DFT results

Crystal & Case & Functional & Remark & Impurity segregation energy at its preferred segregation site, relative to its preferred site in bulk aluminum (negative if bound) [eV] \\
\hline
F solutes at the symmetric Σ11 (113)[1-10] tilt boundary in fcc Al & solute coverage 1.08 atoms/nm² & DFT (PBEsol) & the same calculation in r2SCAN missed its lab check & -0.43 \\